- Y8GaGe3Te4 in R-3m, No. 166, As dopant on a Ge site (As_Ge), 1-in-6 replacement: PBEsol energy of substitution -1.55 eV
- Ti2ZnN in P63/mmc, As substituting for N, 1 in 8: HSE06 (remark: doubtful: it includes the strain energy of another functional's geometry) energy of substitution 5.36 eV
- Ca2Rh3Pt in R-3m, No. 166, Mg dopant on a Ca site (Mg_Ca), 1-in-8 replacement: PET-OMat-S (machine-learned potential) energy of substitution 0.71 eV
- BaCa3Pd8 in P3m1, La substituting for Ca (next to 4 Ca and 12 Pd), 1 in 9: r2SCAN energy of substitution -0.43 eV